Calculated properties

With PBE0-D3(BJ)//ωB97X-D3(BJ), we obtain for ion-pair production in the gas phase (e + TaF₅(AsH₃) → TaF₄(AsH₃)⁺ + F⁻ + e) (remark: not checked against measurements) a thermodynamic energy threshold E_thr at 0 K of 9.41 eV.
Calculations on the capture of a free electron by vapor-phase V(NH₂)₂ with dissociation to V(NH₂)⁻ + NH₂ with r2SCAN-D4//ωB97X-D3(BJ) (remark: not checked against measurements) yield a thermodynamic energy threshold E_thr at 0 K of 3.25 eV.
Calculations on the gas-phase dissociative ionization e⁻ + ZnEt(NH2) → Zn(NH2)⁺ + C2H5 + 2 e⁻ with ωB97M-V//ωB97X-D3(BJ) (remark: not checked against measurements) yield a thermodynamic energy threshold E_thr at 0 K of 10.96 eV.
With PBE0-D3(BJ)//ωB97X-D3(BJ), we obtain for the gas-phase dissociative electron attachment e⁻ + SiMeBr3 → SiMeBr2 + Br⁻ (remark: not checked against measurements) a thermodynamic energy threshold E_thr at 0 K of 0.62 eV.
Calculations on the gas-phase dissociative ionization e⁻ + PH2(OSiMe3) → PH(OSiMe3)⁺ + H + 2 e⁻ with B2GP-PLYP-D3(BJ)//ωB97X-D3(BJ) (remark: not checked against measurements) yield a thermodynamic energy threshold E_thr at 0 K of 10.57 eV.
With B2GP-PLYP-D3(BJ)//ωB97X-D3(BJ), we obtain for the gas-phase ion-pair formation e⁻ + Mo(O)MeCl → MoOCl⁺ + CH3⁻ + e⁻ (remark: not checked against measurements) a thermodynamic energy threshold E_thr at 0 K of 11.06 eV.
With CCSD(T)//ωB97X-D3(BJ), we obtain for the gas-phase electron-impact dissociative ionization SiClBr₂ + e⁻ → Br⁺ + SiClBr + 2e⁻ (remark: not checked against measurements) a thermodynamic energy threshold E_thr at 0 K of 13.76 eV.
With r2SCAN-D4//ωB97X-D3(BJ), we obtain for the gas-phase electron-impact dissociative ionization SiClI + e⁻ → I⁺ + SiCl + 2e⁻ (remark: not checked against measurements) a thermodynamic energy threshold E_thr at 0 K of 13.35 eV.
Calculations on the gas-phase dissociative electron attachment e⁻ + SbO(OH)2 → Sb(OH)2⁻ + O with CCSD(T)//ωB97X-D3(BJ) (remark: not checked against measurements) yield a thermodynamic energy threshold E_thr at 0 K of 2.15 eV.
Calculations on the gas-phase dissociative electron attachment e⁻ + Al(OiPr)3 → Al(OiPr)2⁻ + OiPr with PBE0-D3(BJ)//ωB97X-D3(BJ) (remark: not checked against measurements) yield a thermodynamic energy threshold E_thr at 0 K of 3.27 eV.
With r2SCAN-D4//ωB97X-D3(BJ), we obtain for the gas-phase dissociative electron attachment e⁻ + SiMe3(OMe) → SiMe2(OMe)⁻ + CH3 (remark: not checked against measurements) a thermodynamic energy threshold E_thr at 0 K of 2.87 eV.
With r2SCAN-D4//ωB97X-D3(BJ), we obtain for the gas-phase ion-pair formation e⁻ + CoCl2(tmeda) → CoCl(tmeda)⁺ + Cl⁻ + e⁻ (tmeda: tetramethylethylenediamine) (remark: not checked against measurements) a thermodynamic energy threshold E_thr at 0 K of 6.16 eV.
With CCSD(T)//ωB97X-D3(BJ), we obtain for the dissociative attachment process e + MnOBr → O⁻ + MnBr in the gas phase (remark: not checked against measurements) a thermodynamic energy threshold E_thr at 0 K of 2.55 eV.
With CCSD(T)//ωB97X-D3(BJ), we obtain for the electron-induced dipolar dissociation of gaseous C₃H₆ into H⁻ and rearranged CH₃CHCH⁺ (parent molecule: propene) (remark: not checked against measurements) a thermodynamic energy threshold E_thr at 0 K of 11.41 eV.
With PBE0-D3(BJ)//ωB97X-D3(BJ), we obtain for the gas-phase dissociative electron attachment e⁻ + ReO2F3 → ReOF3⁻ + O (remark: not checked against measurements) a thermodynamic energy threshold E_thr at 0 K of 2.77 eV.
Calculations on the gas-phase dissociative ionization e⁻ + GeMe3(vinyl) → GeMe2(vinyl)⁺ + CH3 + 2 e⁻ with PBE0-D3(BJ)//ωB97X-D3(BJ) (remark: not checked against measurements) yield a thermodynamic energy threshold E_thr at 0 K of 9.48 eV.
With CCSD(T)//ωB97X-D3(BJ), we obtain for dissociative attachment (e + CrO → Cr⁻ + O, gas phase) (remark: not checked against measurements; some of this molecule's thresholds have a large triples correction) a thermodynamic energy threshold E_thr at 0 K of 3.95 eV.
Calculations on the gas-phase dissociative ionization e⁻ + TiCl4(NCMe) → TiCl3(NCMe)⁺ + Cl + 2 e⁻ (NCMe: acetonitrile) with ωB97M-V//ωB97X-D3(BJ) (remark: not checked against measurements) yield a thermodynamic energy threshold E_thr at 0 K of 10.18 eV.
With r2SCAN-D4//ωB97X-D3(BJ), we obtain for the gas-phase dissociative ionization e⁻ + CF3CHO → CF3CO⁺ + H + 2 e⁻ (parent molecule: trifluoroacetaldehyde) a thermodynamic energy threshold E_thr at 0 K of 12.47 eV.
Calculations on the gas-phase ion-pair formation e⁻ + OsO3 → OsO2⁺ + O⁻ + e⁻ with r2SCAN-D4//ωB97X-D3(BJ) (remark: not checked against measurements) yield a thermodynamic energy threshold E_thr at 0 K of 14.74 eV.
With PBE0-D3(BJ)//ωB97X-D3(BJ), we obtain for the gas-phase dissociative electron attachment e⁻ + CoCl2(OMe2) → CoCl(OMe2) + Cl⁻ (remark: not checked against measurements) a thermodynamic energy threshold E_thr at 0 K of 0.35 eV.
With B2GP-PLYP-D3(BJ)//ωB97X-D3(BJ), we obtain for the gas-phase dissociative ionization e⁻ + ZnMePh → ZnMe + Ph⁺ + 2 e⁻ (remark: not checked against measurements) a thermodynamic energy threshold E_thr at 0 K of 11.75 eV.
With B2GP-PLYP-D3(BJ)//ωB97X-D3(BJ), we obtain for the gas-phase dissociative electron attachment e⁻ + Ir(hfac)(cod) → Ir(cod)⁻ + hfac (cod: 1,5-cyclooctadiene, hfac: hexafluoroacetylacetonato) (remark: not checked against measurements) a thermodynamic energy threshold E_thr at 0 K of 5.29 eV.
Calculations on the gas-phase ion-pair formation e⁻ + GeMeF2 → GeMeF⁺ + F⁻ + e⁻ with ωB97M-V//ωB97X-D3(BJ) (remark: not checked against measurements) yield a thermodynamic energy threshold E_thr at 0 K of 9.48 eV.
Calculations on the gas-phase dissociative ionization e⁻ + isoprene → CH2CHC(CH2)2 + H⁺ + 2 e⁻ (parent molecule: 2-methyl-1,3-butadiene) with CCSD(T)//ωB97X-D3(BJ) yield a thermodynamic energy threshold E_thr at 0 K of 17.47 eV.
Calculations on the gas-phase ion-pair formation e⁻ + BCpCl2 → BCl2⁺ + Cp⁻ + e⁻ with PBE0-D3(BJ)//ωB97X-D3(BJ) (remark: not checked against measurements) yield a thermodynamic energy threshold E_thr at 0 K of 9.23 eV.
Calculations on the gas-phase dissociative ionization e⁻ + GaMe(SH) → Ga(SH)⁺ + CH3 + 2 e⁻ with ωB97M-V//ωB97X-D3(BJ) (remark: not checked against measurements) yield a thermodynamic energy threshold E_thr at 0 K of 10.00 eV.
With PBE0-D3(BJ)//ωB97X-D3(BJ), we obtain for the gas-phase dissociative electron attachment e⁻ + CuF(dmap) → Cu(dmap) + F⁻ (dmap: 1-dimethylamino-2-propoxo) (remark: not checked against measurements) a thermodynamic energy threshold E_thr at 0 K of 1.34 eV.
With CCSD(T)//ωB97X-D3(BJ), we obtain for the gas-phase dissociative ionization e⁻ + AlH2(NEtMe2) → AlH2 + NEtMe2⁺ + 2 e⁻ (remark: not checked against measurements) a thermodynamic energy threshold E_thr at 0 K of 8.91 eV.
Calculations on the gas-phase dissociative electron attachment e⁻ + Mg(OMe) → Mg + OCH3⁻ with r2SCAN-D4//ωB97X-D3(BJ) (remark: not checked against measurements) yield a thermodynamic energy threshold E_thr at 0 K of 1.18 eV.
With r2SCAN-D4//ωB97X-D3(BJ), we obtain for the dissociative attachment process e + IrBr₄ → Br + IrBr₃⁻ in the gas phase (remark: not checked against measurements; a ground state's spin is unsure) a thermodynamic energy threshold E_thr at 0 K of -0.99 eV.
With CCSD(T)//ωB97X-D3(BJ), we obtain for the reaction LaI₂(OH)(g) + e⁻ → LaI(OH)⁺(g) + I(g) + 2e⁻ (remark: not checked against measurements) a thermodynamic energy threshold E_thr at 0 K of 9.36 eV.